r2SCAN meta-GGA gives the (112) surface of CaMgAl3 [I-4m2] a surface formation energy of 0.89 J/m2.
r2SCAN+rVV10 gives the Tl2Te3 (010) surface [C2/c] a surface formation energy of 0.34 J/m2.
Meep, on PBEsol gives HfRuGa [P-62m] (gap: HSE06) a best focus (BF) difference between two pitches on the photomask of 7.0 nm and a dense L/S contrast of the mask of 95.0 %.
HSE06 hybrid DFT gives Ga2SiO5 [I41/amd] a calculated min. direct gap of 5.78 eV.
r2SCAN+rVV10 predicts that CdIn4P4Se [R3m] has a ρ_calc of 4.94 g/cm3, an E_hull (compound itself excluded from the hull) of 11 meV atom⁻¹ and a cohesive energy of 3.30 eV/atom.
r2SCAN+rVV10 predicts that the In4Te (210) surface [I4/m] has a surface formation energy of 0.43 J/m2.
HSE06 hybrid DFT predicts that cubic K2Sn2O3 has a calculated electronic band gap of 1.75 eV.
phonons at Γ and the response to a field (r2SCAN) predicts that SrAg2GeSe4 [I222] has a static dielectric constant used in AMSET of 14.3 and an effective polar phonon frequency in energy units of 15 meV.